Simulation summary

Calculations on Ca3InO4 [Pm-3m, #221] with r2SCAN meta-GGA yield a volume per atom of 14.1 Å3/atom.

With r2SCAN meta-GGA, we obtain for Y5ZnSe4 [I4/m, #87] a volume per atom of 24.3 Å3/atom.

Calculations on CaScZnGaAs2O2 [R3m, #160] with r2SCAN meta-GGA yield a volume per atom of 17.6 Å3/atom.

Calculations on CuNiO2 [I41/amd, #141] with HSEsol yield a volume per atom of 9.1 Å3/atom.

With r2SCAN meta-GGA, we obtain for Cu4Mg2HfTiO8 [C2/c, #15] a volume per atom of 11.9 Å3/atom.

Calculations on Sc2Si4O11 [C2221, #20] with r2SCAN meta-GGA yield a volume per atom of 11.4 Å3/atom.

Calculations on PtGeS [Pca21, #29] with r2SCAN meta-GGA yield a volume per atom of 17.1 Å3/atom.

Calculations on NaTl2ScF6 [Fm-3m] with r2SCAN meta-GGA yield a volume per atom of 15.8 Å3/atom.